We ran PBEsol on HSE06 geometries on Al_La–Ge_La in hexagonal La2O3 (charge 0, spin 1/2, about C1 symmetry, nucleus: La with 7 O at 2.38 to 2.80 Å, 5.42 Å from the atom with the most spin) (remark: this charge is never the stable one; the isotropic part lacks core polarization) and found that its isotropic ¹³⁹La hyperfine coupling a is 23.5 MHz and its axial ¹³⁹La hyperfine coupling b (A∥ = a + 2b) is 3.33 MHz.